Computed values

formula & system & method & result \\
\hline
AlN(10$\bar{1}$0) with one OH on each top Al and one H on each top N & recoil ejection of H from the surface, kick along the outward normal to the H atom, which has 1 H-O bond to the surface and is outermost, 0.93 nm² cell at 0 K, one trajectory after a recoil of 6.419 eV & r2SCAN molecular dynamics & normal component of the H kinetic energy after 1.61 fs 4.59 eV; normal component of the H kinetic energy after 3.69 fs 1.84 eV; normal component of the H kinetic energy after 7.36 fs 0.44 eV; normal component of the H kinetic energy after 15.4 fs 0.19 eV; normal component of the H kinetic energy after 23.04 fs 0.18 eV; normal component of the H kinetic energy after 32.24 fs 0.17 eV \\
initially bare Si(100), with buckled dimers (p(2×2)), then modified (added HBr: 5.1 per nm²) & recoil ejection of H from the surface, kick along the outward normal to the H atom, which has 1 H-Si bond to the surface and lies 1.07 Å below the highest atom, 1.18 nm² cell at 0 K, one trajectory after a recoil of 3.932 eV & r2SCAN molecular dynamics & normal component of the H kinetic energy after 2.04 fs 3.05 eV; normal component of the H kinetic energy after 4.53 fs 1.58 eV; normal component of the H kinetic energy after 8.01 fs 0.59 eV; normal component of the H kinetic energy after 14.46 fs 0.15 eV; normal component of the H kinetic energy after 54.9 fs 0.01 eV; normal component of the H kinetic energy after 72.96 fs 0.08 eV \\